Calculated properties

ThGeTe4 (space group Cmc21)
functional: r2SCAN+D4
magnetic moment: 0.00 μB per atom

hexagonal Mg2 Sr1 Y3 (space group P6/mmm)
functional: PBEsol
magnetic moment: 0.00 μB per atom

pilsenite (Bi4Te3)
functional: r2SCAN+rVV10
magnetic moment: 0.00 μB per atom

cubic P4 Pa3 (space group I-43d)
functional: r2SCAN
remark: the magnetic order is undecided
magnetic moment: 0.00 μB per atom